Computed values

At the r²SCAN+U+rVV10 level, Mn(SO4)2·2H2O in P-1 shows a mean Bader basin volume (Mn) of 6.7 Å³, a mean Bader basin volume (H) of 1.4 Å³, a mean Bader basin volume (S) of 3.5 Å³ and a mean Bader basin volume (O) of 14.6 Å³.

At the DFT (r2SCAN) level, ScRu2RhGa4 in R-3m shows a mean Bader basin volume (Sc) of 10.2 Å³, a mean Bader basin volume (Ru) of 18.9 Å³, a mean Bader basin volume (Rh) of 16.4 Å³ and a mean Bader basin volume (Ga) of 12.9 Å³.

At the r²SCAN+rVV10 level, Bi9I2 in P21/m shows a mean Bader basin volume (Bi) of 35.4 Å³ and a mean Bader basin volume (I) of 44.9 Å³.

According to DFT (r2SCAN), Ni9InGe2 in P4/mmm has a mean Bader basin volume (Ni) of 11.1 Å³, a mean Bader basin volume (In) of 13.8 Å³ and a mean Bader basin volume (Ge) of 12.4 Å³.

At the r²SCAN+rVV10 level, Sb2F13 in P-1 shows a mean Bader basin volume (Sb) of 8.3 Å³ and a mean Bader basin volume (F) of 14.4 Å³.

According to r²SCAN+rVV10, KNaGa2I4 in P2/m has a mean Bader basin volume (K) of 21.4 Å³, a mean Bader basin volume (Na) of 10.9 Å³, a mean Bader basin volume (Ga) of 25.3 Å³ and a mean Bader basin volume (I) of 52.6 Å³.

According to DFT (r2SCAN), Tb4Si2O7S3 in I41/amd has a mean Bader basin volume (Tb) of 14.4 Å³, a mean Bader basin volume (Si) of 2.8 Å³, a mean Bader basin volume (O) of 13.1 Å³ and a mean Bader basin volume (S) of 26.3 Å³.

According to DFT (r2SCAN), MgHf3Zn4 in Pmmm has a mean Bader basin volume (Mg) of 6.1 Å³, a mean Bader basin volume (Hf) of 17.0 Å³ and a mean Bader basin volume (Zn) of 20.8 Å³.